{"compound": "CHF3 adsorbed on dried amorphous SiO2, with strained, exposed Si and 1.4 free OH per nm²", "system": "coverage 0.69 per nm², intact", "method": "r2SCAN+rVV10", "remark": "one small patch, and a learned potential made the glass; the surface is metastable, as it has a lower form", "deformation energy of the surface [eV]": 0.02, "deformation energy of the adsorbate [eV]": 0.01, "interaction energy of the deformed adsorbate and surface [eV]": -0.48, "nonlocal dispersion term of the adsorption energy [eV]": -0.22, "zero-point energy change on adsorption [eV]": 0.02, "highest harmonic wavenumber of the adsorbate [cm-1]": 3135}